HSEsol predicts that the (100) surface of CaScPt2Al [I-4m2] (10.4 Å film) has a density of states within about 0.2 eV of the Fermi level of 0.426 states/eV per atom.

HSE06 predicts that the (110) surface of NiAlP [F-43m, cubic] (film thickness 7.7 Å) has a work function of 4.35 eV.

r2SCAN gives the (100) surface of inverse trirutile Cr2WO6 [P42/mnm] (4.6 Å film) (remark: not the ground state) an ionization energy of 5.76 eV.

r2SCAN gives a Te atom occupying a Se lattice site in ordered ScSe0.8S0.2 [I4/m, tetragonal] (1/12 substitution) a lattice constant a of 8.634 Å, a lattice constant c of 5.433 Å, a mean distance from the doped site to its 6 nearest neighbours of 2.890 Å and a change in volume per atom of 1.708 %.

r2SCAN gives La2AgF8 [C2/m, monoclinic] a lattice constant a of 7.569 Å, a lattice constant b of 11.33 Å and a lattice constant c of 4.422 Å.

SevenNet-l3i5 (machine-learned potential) gives Cd2Cu3Ga [P63/mmc, hexagonal] an elastic constant C44 of 18.85 GPa, a highest zone-centre vibration of the computed cell of 260.8 cm⁻¹, a Poisson's ratio (Hill average) of 0.402, a longitudinal speed of sound in a polycrystal of 3.941 km/s, a transverse speed of sound in a polycrystal of 1.594 km/s and an elastic Debye temperature of 216.2 K.

TASK predicts that Na2PdCl6 [R-3, rhombohedral] has a hole mass (harmonic mean over directions) of 4.103 m_e.

HSE06 gives HfSc8Ge3N3 [P1, triclinic] (close dopant pair) a density of states within about 0.4 eV of the Fermi level of 0.438 states/eV per atom.

PET-OMat-S (machine-learned potential) predicts that the (100) surface of La4CoTe2 [I4/mmm, tetragonal] (film thickness 12.1 Å) has a surface energy of 0.36 J/m2.

r2SCAN predicts that Cr substituting for Cu in Cu3N [Pm-3m] (8.33% Cr) has a lattice constant a of 3.813 Å, a mean distance from the doped site to its 2 nearest neighbours of 2.016 Å and a change in volume per atom of 2.014 %.

HSE06 predicts that Rb2KNbO4 [I-42m, tetragonal] has a calculated widest gap near the Fermi level of 4.695 eV and a calculated gap between filled and empty levels of 4.695 eV.

r2SCAN gives an As atom occupying a N lattice site (site 1 of 2) in beta-Cr2N (dopant: As, 11.1%) a lattice constant a of 4.841 Å, a lattice constant c of 4.476 Å, a mean distance from the doped site to its 6 nearest neighbours of 2.296 Å and a change in volume per atom of 6.570 %.

optB88-vdW gives an As atom occupying a S lattice site (site 2 of 3) in ordered PtS0.75SeTe0.25 [P1, triclinic] (1/6 substitution) (remark: doubtful: it includes the strain energy of another functional's geometry) a substitution energy of 0.50 eV.

HSE06 predicts that a neutral O interstitial in PtNi2B [Cmcm] (24-atom cell, from the pure elements) (remark: doubtful: it includes the strain energy of another functional's geometry) has a defect formation energy of 0.55 eV.

PBEsol predicts that an In atom occupying a Mo lattice site (site 1 of 3) in V3Mo5N8 [P-6m2, hexagonal] (dopant: In, 6.67%) has a density of states within about 0.4 eV of the Fermi level of 0.416 states/eV per atom.

PET-OMat-S (machine-learned potential) gives Y5CN4 [R-3m] an elastic constant C44 of 102.6 GPa, a Poisson's ratio (Hill average) of 0.222, a longitudinal speed of sound in a polycrystal of 7.018 km/s, a transverse speed of sound in a polycrystal of 4.196 km/s and an elastic Debye temperature of 559.5 K.

PET-OMat-S (machine-learned potential) predicts that FeNiB [Pnma, orthorhombic] has a shear modulus (Hill average) of 102.7 GPa, a Young's modulus (Hill average) of 266.8 GPa and a Poisson's ratio (Hill average) of 0.299.

PBEsol predicts that Mn2CoIrNi5 [Cm, monoclinic] has a density of states within about 0.4 eV of the Fermi level of 1.447 states/eV per atom, a spin polarisation near the Fermi level of 3.27 %, a largest spin moment on one atom of 2.713 μB and an energy of mixing from Mn2Co2Ni5 and Mn2Ir2Ni5 in the C2/m structure of 7.692 meV/atom.

PBEsol predicts that a neutral O interstitial in ZnMnAsO [P4/nmm, tetragonal] (supercell size: 32 atoms, reference: pure elements) (remark: doubtful) has a defect formation energy of -0.69 eV.

PBEsol gives Ti4H3F5 [P-43m, cubic] a density of states within about 0.4 eV of the Fermi level of 0.675 states/eV per atom.

OFR2 gives cubic double perovskite Ba2CaReO6 a density of states within about 0.4 eV of the Fermi level of 0.480 states/eV per atom.

PBEsol predicts that a (100) film of ZrPd2Al5 (about 10 Å thick (on the ordered crystal's own axes), with In for the outermost Al) has a work function of 4.27 eV.

rev-vdW-DF2 gives a neutral Ba vacancy in BaSi2 [P4332, cubic] (Ba-rich limit, 48-atom supercell) (remark: doubtful: it includes the strain energy of another functional's geometry) a defect formation energy of 3.09 eV.

TASK predicts that the (11-20) surface of ordered Ba0.5Sr0.25Ca0.25 [R3m, rhombohedral] (film thickness 8.3 Å) has a work function of 2.15 eV.